Calculated properties

When a (100) slab of WIr (t ≈ 11 Å, outermost Ir atoms replaced with Rh) is calculated with PBEsol, the calculated band gap is 0.00 eV.